Computed values

barium gallium germanide (Ba$_3$Ga$_4$Ge$_2$) (C2/m, No. 12) ((001) plane strained biaxially by +1.5%, remaining dimensions unchanged) was studied in DFT-r2SCAN, where its calculated band gap equals 0.00 eV.
Within revTPSS, titanium platinum nickel silicide (Ti$_3$Pt$_2$NiSi$_3$) (Cc, No. 9) (remark: doubtful: it includes the strain energy of another functional's geometry) is found to have a ΔE$_f$ of -0.84 eV atom⁻¹.
intermetallic LaAuPb (P6$_3$mc, No. 186) (strained +2.25% in shear between [1-100] and [0001]) was studied in DFT-PBEsol, where its ΔE vs. the undeformed cell equals 1.810 meV atom⁻¹ and its σ$_{shear}$ equals 0.980 GPa.
Within DFT-PBEsol, intermetallic Nb$_3$Cu (Pm-3n, No. 223) (remark: without LO-TO splitting) is found to have a maximum zone-center phonon frequency (no LO-TO splitting) of 243 1/cm.
tantalum silver aluminum germanide (TaAg$_2$Al$_2$Ge) (I4/mmm, No. 139) was studied in DFT-HSE06, where its ΔE$_f$ equals -0.01 eV atom⁻¹.
scandium cobalt titanium silicide (ScCoTiSi$_2$) (C2/m, No. 12) ((100)-plane biaxial strain: +3%) was studied in SCAN+rVV10, where its D(E) averaged from about 0.2 eV below to about 0.2 eV above E$_F$ equals 0.596 states/eV per atom.
cesium thallium lithium bromide (CsTlLi$_2$Br$_4$) (I-42m, No. 121) was studied in DFT-PBEsol, where its ΔE$_f$ equals -1.45 eV atom⁻¹.
PtPdSe$_2$O$_6$ (P-1, No. 2) (ε_[001] = -3%, uniaxial) was studied in rSCAN, where its electron effective mass equals 1.56 m_e.
Within MS2, C$_{12}$H$_{18}$Cd$_2$Cl$_4$N$_6$S$_2$ (P-1, No. 2) is found to have a calculated band gap of 3.56 eV.
EuPtAl2 (Cmcm) was studied in PBEsol+SOC, where its magnetic moment equals 1.73 μB/atom.
Within SevenNet-l3i5 (machine-learned potential), HgEu$_2$SeTe$_2$ (I4/mmm, No. 139) is found to have an elastic stiffness constant C$_{44}$ of 9.36 GPa, a ν (Hill average) of 0.307, a longitudinal sound velocity v$_l$ (polycrystalline) of 2.747 km/s, a polycrystalline shear wave velocity of 1.449 km/s and a Debye characteristic temperature from elastic data of 150.4 K.
Within DFT (LDA), intermetallic TiCr$_2$Pd$_9$ (P4/mmm, No. 123) (remark: doubtful: it includes the strain energy of another functional's geometry) is found to have a ΔE$_f$ of -0.22 eV atom⁻¹.
Within MACE-MPA-0 (machine-learned potential), intermetallic CrPt$_6$Al (P4/mmm, No. 123) is found to have a G$_{VRH}$ of 90.81 GPa, a VRH-averaged elastic modulus E of 241.2 GPa, an elastic stiffness constant C$_{11}$ of 320.5 GPa, an elastic stiffness constant C$_{12}$ of 185.8 GPa, an elastic stiffness constant C$_{13}$ of 191.6 GPa and an elastic stiffness constant C$_{33}$ of 322.4 GPa.
Within PET-OMat-S (machine-learned potential), W8Re (I4/mmm) (on the lattice of Nb8Re) is found to have a bulk modulus B$_0$ of 200 GPa.
Within B3PW91, LiAs$_3$O$_8$ (C2/m, No. 12) is found to have a calculated band gap of 3.42 eV.
Within PET-OMat-S (machine-learned potential), Sc4RhCu2In (R-3m) is found to have a G$_{VRH}$ of 36.50 GPa, a VRH-averaged elastic modulus E of 96.50 GPa, an elastic stiffness constant C$_{11}$ of 141.4 GPa, an elastic stiffness constant C$_{12}$ of 75.27 GPa, an elastic stiffness constant C$_{13}$ of 52.63 GPa and an elastic stiffness constant C$_{33}$ of 169.2 GPa.